Simulation summary

monoclinic ordered SnSe0.5S1.5 (C2)
functional: r²SCAN
total (electronic + ionic) dielectric constant: 8.8